DFT results

[HSE06] BeZnTe2 (space group P-4m2), +0.8% uniaxial strain along [110]: computed Eg (direct) = 2.811 eV
[PBEsol] CaLa2SnO (space group No. 123): density of states within about 0.2 eV of the Fermi energy = 0.840 states/eV per atom, modulus of rigidity (Hill average) = 36.26 GPa, Young's modulus E in the Hill approximation = 93.00 GPa, C11 = 132.2 GPa, C12 = 34.09 GPa, C13 = 51.13 GPa
[r2SCAN] Y3LuZn2In2 (space group No. 115): atomic volume = 24.2 Å³/atom
[PBEsol+D3(BJ)] CsLiMgO2 (space group No. 12) (remark: doubtful: it includes the strain energy of another functional's geometry): formation energy = -2.08 eV/atom
[WC] AuAg2Zn (space group No. 119), lattice fixed to that of AuCu2Zn: density of states within about 0.2 eV of the Fermi energy = 0.246 states/eV per atom, average Fermi velocity = 13.12 10⁵ m/s
[r2SCAN] Zn6TiO8 (space group No. 225), uniaxially strained by +1.5% along [111]: wavenumber of the lowest-lying optical phonon at the Brillouin zone centre (negative if imaginary) = 54.01 cm^-1, average ε∞ = 4.718, orientationally averaged refractive index in the long-wavelength limit = 2.172, signed birefringence (nε − nω) = 0.015
[PBEsol] NaGaAs (space group No. 12), pressurized to 6 GPa: atomic volume = 20.2 Å³/atom
[r2SCAN] LiZrSe2 (space group P-3m1), -0.75% uniaxial strain along [0001]: density of states within about 0.2 eV of the Fermi energy = 0.406 states/eV per atom, average Fermi velocity = 5.165 10⁵ m/s, strain energy Es = 0.312 meV per atom, longitudinal stress in uniaxial tension (+) or compression (−) = -0.664 GPa
[rev-vdW-DF2] AlSiS (space group R-3m): wavenumber of the lowest-lying optical phonon at the Brillouin zone centre (negative if imaginary) = 75.29 cm^-1, orientation-averaged phonon thermal conductivity at 300 K = 24.86 W/mK, κL perpendicular to c at 300 K = 35.55 W/mK, lattice thermal conductivity κL along c at 300 K = 3.501 W/mK, directionally averaged lattice thermal conductivity at 300 K without isotope scattering = 25.38 W/mK
[HSE06+BSE] MgSO4 (space group Cmcm): binding energy Eb of the lowest-energy direct exciton = 1.161 eV, 589 nm refractive index with excitonic contributions included = 1.653; vs expt.: refractive index = 1.56 (orthorhombic, at 589 nm, single value)
[rVV10] NbTeS4 (space group No. 12): atomic volume = 23.0 Å³/atom
[rev-vdW-DF2] MgRuO4F (space group No. 12): magnetic moment per atom = 0.15 μ_B/atom
[TM] Ti2Si3 (space group No. 43): density of states within about 0.2 eV of the Fermi energy = 0.584 states/eV per atom
[r2SCAN] ScAgCd2 (space group No. 225) (remark: without LO-TO splitting): ω_max(Γ) = 209 cm^-1
[PBEsol] MoRu3 (space group No. 194): density of states within about 0.2 eV of the Fermi energy = 0.989 states/eV per atom
[r2SCAN] ScSbO4 (space group No. 65) (remark: without LO-TO splitting): ω_max(Γ) = 772 cm^-1
[PBE0-1/3] SO2 (sulfur(IV) oxide) (space group No. 41), pressurized to 2 GPa: computed Eg (direct) = 6.564 eV
[MACE-MPA-0 (machine-learned potential)] CdZn2WAs4 (space group No. 121): modulus of rigidity (Hill average) = 15.45 GPa, Young's modulus E in the Hill approximation = 42.75 GPa, C11 = 74.40 GPa, C12 = 54.32 GPa, C13 = 53.84 GPa, C33 = 77.12 GPa
[PET-OMat-S (machine-learned potential)] Ti6Ru2CoNiCu2 (space group No. 107) (remark: doubtful: the cell and its end members may not have kept one structure): mixing enthalpy with respect to P4mm Ti3RuCoCu and P4mm Ti3RuNiCu = 2.175 meV per atom
[PBEsol] CaCu2Zn2B (space group P4/mmm), on the lattice of CaRu2Zn2B: ρλ product along [001] = 37.59 10⁻¹⁶ Ω m²
[LDA] BaZrWO6 (space group No. 149): hole effective mass (harmonic mean over directions) = 1.138 mₑ
[AM05] Sr2Ta2O7 (strontium pyrotantalate) (space group No. 63), pressurized to 10 GPa: computed band gap = 2.90 eV; vs expt.: Sr2Ta2O7 (Cmcm) at ambient pressure: band gap = 4.5 eV
[HISS] L11 PtPd (space group No. 166): computed band gap = 0.00 eV
[PBEsol] AgHfSb (space group No. 129): density of states within about 0.2 eV of the Fermi energy = 0.755 states/eV per atom, modulus of rigidity (Hill average) = 16.68 GPa, Young's modulus E in the Hill approximation = 46.76 GPa, C11 = 103.6 GPa, C12 = 45.23 GPa, C13 = 70.94 GPa
[PBEsol] TlGeSbI6 (space group No. 149): wavenumber of the lowest-lying optical phonon at the Brillouin zone centre (negative if imaginary) = 13.94 cm^-1, average ε∞ = 7.135, orientationally averaged refractive index in the long-wavelength limit = 2.671
[HSEsol] BaAuGaGe2 (space group I-4m2): density of states within about 0.2 eV of the Fermi energy = 0.219 states/eV per atom
[DSH] NOClF4 (space group No. 108): computed Eg (direct) = 6.554 eV
[PBEsol] SrGa4O7 (space group C2/c), +1.5% uniaxial strain along [010] (remark: without LO-TO splitting): ω_max(Γ) = 793 cm^-1
[HSE06] Ca2Cu2PAs (space group No. 187), uniaxially strained by -1.6% along [1-100]: atomic volume = 19.2 Å³/atom
[HSE06+D3(BJ)] TiVS4 (space group No. 10), lattice fixed to that of HfVS4: highest spin magnetic moment among all atomic sites = 1.064 μB
[PET-OMat-S (machine-learned potential)] GaAl2As3 (space group No. 44): orientation-averaged phonon thermal conductivity at 300 K = 37.17 W/mK, directionally averaged lattice thermal conductivity at 300 K without isotope scattering = 37.62 W/mK
[r²SCAN+D4] orthorhombic MgSiN2 (space group Pna21), -0.8% biaxial strain in the (001) plane: atomic volume = 10.4 Å³/atom